First-principles data

With MS2, we obtain for a 2D sheet of In2SeS (remark: doubtful) an electron affinity of 4.2 eV.

With PBE, we obtain for a 2D sheet of bismuth indium selenide BiInSe3 an electron affinity of 5.8 eV.

With WC, we obtain for a 2D sheet of zirconium sulfide ZrS2 an electron affinity of 5.3 eV.

Calculations on a 2D sheet of indium selenide InSe (isotropic in-plane strain of +0.75%) with PBEsol yield an electron affinity of 4.5 eV.

With rev-vdW-DF2, we obtain for a sheet of SiP (on the lattice of GeP) an electron affinity of 4.2 eV.

With PBEsol, we obtain for a sheet of HfSe2 an electron affinity of 5.6 eV.

Calculations on a 2D sheet of CrPS4 with LDA yield an electron affinity of 5.3 eV.

With HSE06, we obtain for a sheet of InI an electron affinity of 2.5 eV.

With PBE+D3, we obtain for a 2D sheet of gold chloride AuCl (isotropic in-plane strain of +1%) an electron affinity of 3.5 eV.

Calculations on a 2D sheet of aluminum selenide AlSe (uniaxial Δa/a_0 = +0.75%, with a the shortest lattice vector) with HSE06@PBE yield an electron affinity of 3.2 eV.

With r2SCAN, we obtain for a 2D sheet of MoSeTe (remark: doubtful) an electron affinity of 4.4 eV.

With vdW-DF-cx, we obtain for a 2D sheet of GeS2 (in-plane uniaxial ε = +3%, ⊥ shortest lattice translation) an electron affinity of 4.3 eV.

Calculations on a 2D sheet of indium bromide InBr with r2SCAN yield an electron affinity of 2.5 eV.

With LDA, we obtain for a 2D sheet of Hf3Se5Te (uniaxial Δa/a_0 = -0.8%, with a the shortest lattice vector) an electron affinity of 5.2 eV.

Calculations on a sheet of BiSbSe2Te (+0.75% biaxial strain in its plane) with rSCAN yield an electron affinity of 4.8 eV.

Calculations on a 2D sheet of BiAsTa2O4S4 (in the BiPTa2O4S4 lattice) with PBEsol (remark: doubtful) yield an electron affinity of 4.1 eV.

Calculations on a sheet of PbPS3 with PBEsol yield an electron affinity of 3.9 eV.

Calculations on a 2D sheet of bismuth telluride Bi2Te3 with SCAN yield an electron affinity of 4.3 eV.

Calculations on a 2D sheet of calcium zinc bromide CaZnBr4 with MS2 yield an electron affinity of 3.6 eV.

Calculations on a 2D sheet of cadmium cobalt bromide CdCoBr4 (isotropic in-plane strain of +2%) with PBE yield an electron affinity of 5.7 eV.

Calculations on a 2D sheet of TiSTe (isotropic in-plane strain of +3%) with PBE+SOC (remark: doubtful) yield an electron affinity of 4.9 eV.

With PBEsol, we obtain for a sheet of As2Se3 (+0.8% uniaxial strain along a shortest lattice vector) an electron affinity of 3.8 eV.

Calculations on a 2D sheet of tin oxide SnO with r2SCAN yield an electron affinity of 2.3 eV.

With PBE, we obtain for a sheet of MoO2Br2 (+1% biaxial strain in its plane) an electron affinity of 5.4 eV.